Calculated properties

formula & space group & system & method & remark & result \\
\hline
H$_3$PO$_4$-facilitated reaction of water with Si(OH)$_3$-H that breaks the Si–H bond in aqueous solution & - & 3 added explicit waters, c(etchant) = 1 mol/L, along the associative path & ωB97M-V/SMD//B3LYP-D4 & this method missed its lab check & reactant complex (RC) electronic energy relative to infinitely separated reactants -40.1 kJ/mol; ΔE‡_el (separated reactants → TS1, Si-O bond formation) -0.8 kJ/mol; electronic energy of the intermediate (IM, adduct) relative to the separated-reactant asymptote -8.0 kJ/mol; electronic energy of the second transition state relative to the separated reactants (Si-H breaks and 4 H transfers) 56.2 kJ/mol; electronic energy ΔE of the product complex referenced to the free reactants -97.6 kJ/mol \\
a-ZrSiO$_4$ & - & one N2 molecule, at one cell's bottleneck, in a ring of 1 Zr, 6 Si and 7 O atoms, centred 1.69 Å from the nearest atom of the undisturbed glass, closest contact N to O 2.46 Å & PBE0-D3(BJ) on r2SCAN+rVV10 geometries & not checked against measurements; a learned potential made the glass & activation energy of permeability (peak of the lowest-barrier path across the glass, gas-phase reference) 2.12 eV; migration barrier from the lowest-energy site to the highest saddle point on the most favorable path through the glass 2.20 eV \\
hydroxylated (-111) face of monoclinic-phase ZrO$_2$ bearing 4.5 bridging OH groups per square nanometer & - & surface O atom (bonded to 3 Zr, and to Al of the adsorbate; 0.9 Å below the adsorbate-free surface's top heavy atom) beside intact adsorbed AlMe2Cl, adsorbed at a surface density of 0.75 × 10¹⁴ per cm² & r2SCAN on r2SCAN+rVV10 geometries & partly dissociated, with a bond stretched by over 18%; a bond of the surface opens & atoms-in-molecules (AIM) charge on O in the ground state -1.48 e; Bader charge of O with the core hole (hole charge included) -0.90 e \\
aqueous-phase scission of the silicon–oxygen bond in Si(OH)$_2$F-OSi(OH)$_3$ (a molecular model for SiO$_2$) by H$_3$PO$_4$ & - & 1 M etchant, no further explicit water, associative pathway, an alternative to the lowest one found & PBE0-D3(BJ)/SMD//B3LYP-D4 & this method missed its lab check & Gibbs energy of activation at 25 °C taken as the largest increase from the reactants or any preceding minimum 67.4 kJ/mol \\
solid Pd(C11H11N2)(hfac) (C11H11N2 has SMILES Cc1cc(C)c(-c2ccccn2)[n-]1) & - & molecular solid with P21/c symmetry, 4-formula-unit primitive cell, idealized ordered version of a disordered crystal & r2SCAN-D4//rev-vdW-DF2 & the same calculation in rev-vdW-DF2 missed its lab check on differences between like compounds & electronic sublimation energy (no vibrational corrections) 142.3 kJ/mol; ΔH$_{sub}$(298 K) estimated as ΔE$_{static}$ − 2RT 137.3 kJ/mol; D4 contribution to ΔE$_{sub}$ (static) 89.2 kJ/mol \\
reaction SiH3N(CH3)2* → N(CH3)2* + SiH3* on Si-terminated PtSi(011) (axes b < a < c) precovered with 3.8 PF3 per nm² & - & simulation cell of 1.58 nm² in the surface plane & harmonic transition-state theory on optB88-vdW//rev-vdW-DF2 & the same calculation in rev-vdW-DF2 missed its lab check on clean surfaces' barriers; the layer rearranges into a lower form than its reference; the barrier may be far too high, as the path may not begin at the reactant's lowest pose; counts from the reactant's rearranged layer; the top may be too high, as its layer is in a higher form than the reactant's; may be too fast, as any rise to the separated fragments isn't counted & log10 k$_{fwd}$ (s⁻¹) at 200 °C 0.5; log10 k$_{fwd}$ (s⁻¹) at 300 °C 2.6; log10 k$_{fwd}$ (s⁻¹) at 400 °C 4.1 \\
Al(iPr-amd)Cl2 adsorbed on Al-terminated NiAl(100) & - & iPr-amd: N,N'-diisopropylacetamidinate & detailed balance with unit sticking on optB88-vdW//rev-vdW-DF2 & the same calculation in rev-vdW-DF2 missed its lab check on binding energies & common logarithm of the desorption rate coefficient k$_{des}$ in s⁻¹ at 200 °C -8.5; common logarithm of the desorption rate coefficient k$_{des}$ in s⁻¹ at 300 °C -3.4; common logarithm of the desorption rate coefficient k$_{des}$ in s⁻¹ at 400 °C 0.2 \\
exchange reaction AlF$_3$(g) + Ga(CH$_3$)$_3$(g) → Al(CH$_3$)F$_2$(g) + Ga(CH$_3$)$_2$F(g) & - & - & PBE0-D3(BJ)//ωB97X-D3(BJ) & not checked against measurements & H(products) − H(reactants) at 298 K 28.9 kJ/mol \\
clean (111) surface of silicon in its 2×2 adatom reconstruction & - & reaction GaCl(g) → GaCl* (adsorption of a growth species), 1.54 nm² slab cell & RPBE//r2SCAN+rVV10 & not checked against measurements; a bond of the slab itself opens & E$_{ads}$ (negative for exothermic adsorption) -0.65 eV \\
Cu substituting for Ni at the coincidence interface of NiAl(110) with bcc Ta(110) & - & one solute atom per 0.70 nm², matched at 2:3 surface cells, rotated by 0°, Ta strained by 0.1% and 0.1% & RPBE & the same calculation in r2SCAN missed its lab check; an idealized interface, with no sites tried inside the Ta; the conductor would break within itself first & Rice-Wang ΔW$_{sep}$ per solute, solute retained on the cleaved NiAl surface (< 0 embrittling) -0.28 eV \\
bixbyite In2O3 & Ia-3 & vacancy on In's site, C2-symmetric In site, charge -3 & HSE06 (partly with r2SCAN force constants) + T-matrix & not checked against measurements; the defect's scattering is probably a little low; a charged defect's resonance can depend on the cell's size; the change in the bonds probably reaches beyond the atoms calculated; a lower structure may have been missed; this charge state may not be the stable one & lowest phonon scattering resonance frequency (sharp or broad) from phase-shift analysis 4.0 THz \\
amorphous In-Ga-Zn oxide (In:Ga:Zn = 2:1:3) & - & Ga atom (bonded to 4 O; 2.75 Å from the defect) at an O vacancy holding two H (charge 0; as two H on metals; the missing O was bonded to 3 In and 1 Zn; nearest metals In at 2.0 Å, In at 2.1 Å, Zn at 2.5 Å, In at 2.6 Å and Zn at 3.2 Å) & r2SCAN & such values missed their lab check; a learned potential made the glass & ⁷¹Ga C_Q 17.3 MHz; quadrupolar asymmetry parameter η$_Q$ 0.40 \\